YNi₃ in #160; r2SCAN meta-GGA; density: 7.79 g/cm³; cohesive energy: 4.80 eV/atom; states at Fermi level: 0.827 per eV per atom
Sr4SiTeSe in Pnma; r2SCAN+rVV10; density: 4.03 g/cm³; energy above competing phases: 114 meV/atom; cohesive energy: 3.90 eV/atom
Ac₂S₃ in #62; r2SCAN meta-GGA; density: 6.54 g/cm³; energy above competing phases: -76 meV/atom; cohesive energy: 5.72 eV/atom [observed: Ac2S3 (cubic, I-43d): density = 6.75 g/cm³ (298 K)]
NbAl₁₂ in #148; r2SCAN meta-GGA; density: 3.31 g/cm³; energy above competing phases: 74 meV/atom; cohesive energy: 3.88 eV/atom; states at Fermi level: 0.41 per eV per atom